[r2SCAN+rVV10] TiS (P63/mmc), Ti-site Co, on 1 of 18 sublattice sites (remark: doubtful: the cells may be in different spin or electronic states, so their differences needn't come from the stated change): average DOS within approximately ±0.4 eV of the Fermi level = 0.565 states/eV per atom, net μ_spin per cell = 4.327 Bohr magnetons
[rVV10] TaNiTe2 (Pmna), neutral Ni self-interstitial, 32-atom simulation cell: average DOS within approximately ±0.4 eV of the Fermi level = 0.508 states/eV per atom
[SOGGA] TaNbMoAl9 (Fmm2): average DOS within approximately ±0.4 eV of the Fermi level = 0.328 states/eV per atom
[DFT (r2SCAN)] In5N2As3 (Cm), S substituting for N, 1 in 6: average DOS within approximately ±0.4 eV of the Fermi level = 0.118 states/eV per atom
[DFT (r2SCAN)] Sc2AuGa3 (P3m1): average DOS within approximately ±0.4 eV of the Fermi level = 0.264 states/eV per atom
[DFT-PBEsol] Co3Pd2Ni3 (Pmmm): average DOS within approximately ±0.4 eV of the Fermi level = 1.267 states/eV per atom, near-E_F spin polarization = -71.19 %, highest spin moment of any atom = 1.817 Bohr magnetons
[HSE12s] Ta4MoSSe9 (R3m), neutral S antisite on the Se site (site 2 of 9), 45-atom simulation cell: average DOS within approximately ±0.4 eV of the Fermi level = 0.461 states/eV per atom
[r2SCAN-L] Hf2TaNbGe2 (Immm), Hf-site Zr, on 1 of 10 sublattice sites: average DOS within approximately ±0.4 eV of the Fermi level = 0.477 states/eV per atom
[r2SCAN+D3(BJ)] Y5AgCu2 (I4/mcm), neutral Cu self-interstitial, 32-atom simulation cell: average DOS within approximately ±0.4 eV of the Fermi level = 1.019 states/eV per atom
[r2SCAN+rVV10] Hf2ZrTiN4 (P4/mmm), N-site B (next to 4 Hf and 2 Zr), on 1 of 16 sublattice sites: average DOS within approximately ±0.4 eV of the Fermi level = 0.373 states/eV per atom
[DFT (r2SCAN)] Ti5Se4 (I4/m), Ti-site Li (12-fold site), x_Li = 6.67%: average DOS within approximately ±0.4 eV of the Fermi level = 0.697 states/eV per atom
[hybrid DFT (HSE06)] Al9Ni4Pt2 (R3): average DOS within approximately ±0.4 eV of the Fermi level = 0.199 states/eV per atom, energy of mixing ΔE_mix (reference states: Al3Ni2 and Al3Pt2, both in space group P-3m1) = 11.53 meV atom⁻¹
[BLYP] LaY2ScP4 (P2/m), P-site Sn (next to 1 La, 2 Sc and 3 Y), on 1 of 16 sublattice sites: average DOS within approximately ±0.4 eV of the Fermi level = 0.242 states/eV per atom
[SOGGA] Mg2Zr2Ti (I4/mmm): average DOS within approximately ±0.4 eV of the Fermi level = 0.774 states/eV per atom
[HISS] Ti3Ta2NbRu6 (P4mm), neutral Ru antisite on the Ti site (site 3 of 3), 24-atom simulation cell: average DOS within approximately ±0.4 eV of the Fermi level = 0.440 states/eV per atom
[WC] TaWN (P4/nmm), Ta-site Nb, on 1 of 8 sublattice sites: average DOS within approximately ±0.4 eV of the Fermi level = 0.268 states/eV per atom
[DFT (r2SCAN)] CaMg6Zn6 (P6/mmm): average DOS within approximately ±0.4 eV of the Fermi level = 0.293 states/eV per atom
[r2SCAN+SOC] Sc6Ge2PS3 (C2/m), neutral S antisite on the Ge site, 36-atom simulation cell: average DOS within approximately ±0.4 eV of the Fermi level = 0.290 states/eV per atom
[HISS] SrScSb (I4/mmm), Sc-site Ti, on 1 of 10 sublattice sites: average DOS within approximately ±0.4 eV of the Fermi level = 0.416 states/eV per atom, near-E_F spin polarization = 36.52 %, net μ_spin per cell = 10.34 Bohr magnetons, highest spin moment of any atom = 2.160 Bohr magnetons
[DFT (r2SCAN)] Ti3IrCo2 (P4/mmm), Co-site Pd, on 1 of 8 sublattice sites: average DOS within approximately ±0.4 eV of the Fermi level = 0.795 states/eV per atom, near-E_F spin polarization = 36.20 %, net μ_spin per cell = 9.443 Bohr magnetons, highest spin moment of any atom = 1.596 Bohr magnetons
[optPBE-vdW] Rh3Cu5 (R-3m): average DOS within approximately ±0.4 eV of the Fermi level = 0.916 states/eV per atom
[DFT (r2SCAN)] Mo5Cr4 (I4/mmm): average DOS within approximately ±0.4 eV of the Fermi level = 0.689 states/eV per atom
[DFT (r2SCAN)] BaAg3In4 (P4/mmm): average DOS within approximately ±0.4 eV of the Fermi level = 0.414 states/eV per atom
[r2SCAN+rVV10] 1T-NbSe2, Nb-site Sr, on 1 of 9 sublattice sites: average DOS within approximately ±0.4 eV of the Fermi level = 0.466 states/eV per atom